MS0 gives a thin (10-10)-oriented layer of Y2Pt4InAl (~8 Å thick, outermost Pt replaced by Co) (remark: doubtful) a workfunction of 3.45 eV.

LDA gives a neutral cadmium-on-tin antisite defect in PbCdSn2Se4 (Pmmm, No. 47) (32 atoms per supercell) a calculated HOMO-LUMO gap of 0.000 eV.

HSE06 predicts that LaY2Mn4Sn4 (Immm, No. 71) (remark: doubtful: it includes the strain energy of another functional's geometry) has a formation energy of -0.53 eV per atom.

TM predicts that the MgCd4S3Te2 (1 0 0) surface (I-4m2, No. 119) (film thickness 6.5 Å) has an electron affinity of 3.91 eV.